Task: estimate the r²SCAN+rVV10 result for a surface Si atom (bonded to 3 Si, and to C of the adsorbate; 1.9 Å below the adsorbate-free surface's top heavy atom) beside reacted GaEt3 (split into C4H10ClGa (with Cl from the slab, with no bond to the surface) and C2H5 (on Si)) on 2×1-reconstructed Si(100) slab with both atoms of every dimer singly Cl-terminated (coverage = 0.85/nm2) (remark: other products may be lower).
Answer: d_min(Si–Si) 2.37 angstrom, d_max(Si–Si) 2.40 angstrom and Si–C bond length to the adsorbate 1.88 angstrom